Calculated properties

OFR2 run on NbNiGe (space group P4/nmm) finished: density of states within about 0.2 eV of the Fermi energy = 0.838 states/eV per atom
GLLB-SC run on MgCd₂S₂Te (space group P3m1) finished: electron effective mass = 0.18 m₀
WC run on fcc Pt finished: density of states within about 0.2 eV of the Fermi energy = 1.785 states/eV per atom, mean Fermi speed = 4.388 10⁵ m/s
AM05 run on NaHS (space group P2₁/m), same cell size and shape as NaHSe (remark: without LO-TO splitting) finished: top zone-centre optical mode = 2503 1/cm